Within r2SCAN+U, sodium copper nickel fluoride (NaCuNiF6) (space group R3) is found to have a calculated energy band gap of 1.23 eV.
lithium europium arsenide (LiEuAs) (space group P-6m2) was studied in r2SCAN+rVV10, where its V/N equals 21.9 Å3/atom.
Within DFT (r2SCAN), Rb3Ag2AuP2 (space group C2/m) is found to have a D_calc of 5.27 g/cc and a cohesive energy per atom of 2.74 eV/atom.
AgHgAsTe3 (space group Cc) (compare: mixture) was studied in LDA against the same mixture, where its formation energy with respect to competing phases (LDA) equals 34 meV/atom.
Within DFT (r2SCAN), hafnium molybdenum antimonide (HfMo4Sb4) (space group I4/m) is found to have a formation enthalpy of -0.12 eV/atom.
Within DFT (r2SCAN), calcium copper oxide (CaCu2O3) (space group Pmmn) is found to have a net magnetization of 0.00 μB/atom.
Hf2IBr3 (space group Cm) was studied in r2SCAN+rVV10, where its net magnetization equals 0.00 μB/atom.
ScFe2Co intermetallic (space group R-3m) was studied in DFT-PBE, where its D_calc equals 6.52 g/cc, its E_hull (compound itself excluded from the hull) equals 41 meV/atom, its cohesive energy per atom equals 4.95 eV/atom and its density of states at the Fermi energy equals 0.92 per eV per atom.
cesium potassium nickel oxide (Cs2KNiO4) (space group P2_1/m) was studied in r2SCAN+rVV10, where its calculated smallest direct band-gap energy E_g,dir equals 0.80 eV.
Ba2MgGe2O7 (space group P-421m) was studied in r2SCANh, where its calculated energy band gap equals 5.33 eV.
HoSeF (space group Pnma) was studied in r2SCAN+rVV10, where its elastic shear modulus equals 31 GPa and its modulus of elasticity equals 83 GPa.
Within DFT (r2SCAN), LiSbSe2 (space group Cm) is found to have a formation enthalpy of -0.71 eV/atom.